{"compound": "AgCuNiSn(010) slab", "space_group": "P2₁/m", "system": "8.6 Å thick layer", "method": "DFT-HSE06", "E_vac − EF [eV]": 4.59}
{"compound": "Al₄Pt₂Ru", "space_group": "R3̄m", "system": "Co incorporated on the Pt sublattice, 1 out of 8", "method": "PET-OMat-S (machine-learned potential)", "ΔE_sub [eV]": 1.60}
{"compound": "KO₂Y(112̄0) slab", "space_group": "P6₃/mmc", "system": "6.9 Å thick layer", "method": "TM", "valence band maximum below the vacuum level [eV]": 3.15}
{"compound": "AlGaO₂Sc₆", "space_group": "Fmmm", "method": "SevenNet-l3i5 (machine-learned potential)", "cell volume per atom [Å³ per atom]": 17.2}
{"compound": "Ca2Zn2CuAl", "space_group": "Cmcm", "method": "DFT-r2SCAN", "formation energy [eV per atom]": -0.28}
{"compound": "LaO₄V(100) slab", "space_group": "P4/nbm", "system": "11.5 Å thick layer", "method": "MS-B86bl", "electron affinity [eV]": 3.65}
{"compound": "MoS₆Se₂W₃", "space_group": "P6̄m2", "system": "neutral S self-interstitial, 36 atoms/cell", "method": "DFT (LDA)", "calculated HOMO-LUMO gap [eV]": 0.039}
{"compound": "Rh2PtIn", "space_group": "I4/mmm", "system": "(100) surface, 6.0 Å film", "method": "r²SCAN+SOC", "remark": "doubtful: it includes the strain energy of another functional's geometry", "E_surf [J/m²]": 1.79}
{"compound": "Mg₃N₈Si₄Zn", "space_group": "C2", "method": "PET-OMat-S+D3(BJ) (machine-learned potential)", "formation energy [eV per atom]": -1.24}
{"compound": "LuO₄V", "space_group": "C2/c", "system": "Re incorporated on the Lu sublattice, 1 out of 4", "method": "DFT-PBEsol", "remark": "doubtful", "ΔE_sub [eV]": 8.94}
{"compound": "Zr2C", "space_group": "P-3m1", "system": "Ti substituting for Zr, 5.56% Ti", "method": "DFT-PBEsol", "density of states N(E) averaged over approximately EF ± 0.4 eV [states/eV per atom]": 0.834}
{"compound": "C₅NbSi₃W", "space_group": "P3m1", "system": "N incorporated on the C sublattice (site 4 of 5), 1 out of 20", "method": "DFT-HSE06", "density of states N(E) averaged over approximately EF ± 0.4 eV [states/eV per atom]": 0.232}
{"compound": "Ba₂Zn", "system": "(110)-oriented film, approximately 12 Å thick", "method": "HSE12", "calculated bandgap energy [eV]": 0.00}
{"compound": "CoFe₆(0001) slab", "space_group": "R3̄m", "system": "5.7 Å thick layer", "method": "MEAM (force field)", "E_surf [J/m²]": 2.60}
{"compound": "Cd₄HgO₅(100) slab", "space_group": "C2/m", "system": "14.4 Å thick layer", "method": "DFT-PBEsol", "calculated bandgap energy [eV]": 0.00}
{"compound": "BTe₄Zr₄", "space_group": "C2/m", "method": "N12", "remark": "doubtful: it includes the strain energy of another functional's geometry", "formation energy [eV per atom]": -0.95}
{"compound": "LaTi2Rh2", "space_group": "I4/mmm", "system": "neutral La-on-Ti antisite, 25-atom cell", "method": "DFT-PBEsol", "density of states N(E) averaged over approximately EF ± 0.4 eV [states/eV per atom]": 0.884}
{"compound": "orthorhombic P₂W", "system": "Ca incorporated on the W sublattice, 1 out of 12", "method": "DFT-PBEsol", "ΔE_sub [eV]": 1.70}
{"compound": "K2Rb3AuO2Te", "space_group": "Pmm2", "method": "OFR2", "cell volume per atom [Å³ per atom]": 31.4}
{"compound": "O₃SnSr", "space_group": "Imma", "system": "Ir incorporated on the Sr sublattice, 1 out of 8", "method": "DFT-r2SCAN", "remark": "doubtful: the result may have an error that comes from the set-up or the analysis", "maximum site-projected spin moment [μB]": 2.191}
{"compound": "LaSb₆Y₅(010) slab", "space_group": "C2/m", "system": "19.6 Å thick layer", "method": "DFT (LDA)", "remark": "doubtful: it includes the strain energy of another functional's geometry", "E_surf [J/m²]": 1.27}
{"compound": "Cl₆InNiRb(112̄0) slab", "space_group": "P312", "system": "6.3 Å thick layer", "method": "DFT-PBEsol", "net magnetization [Bohr magnetons per atom]": 0.22}
{"compound": "PPdSr(112̄0) slab", "space_group": "P6̄m2", "system": "6.1 Å thick layer", "method": "DFT-r2SCAN", "density of states N(E) averaged over approximately EF ± 0.2 eV [states/eV per atom]": 0.990}
{"compound": "Se₂W", "system": "2D sheet", "method": "TASK", "electron affinity [eV]": 3.44}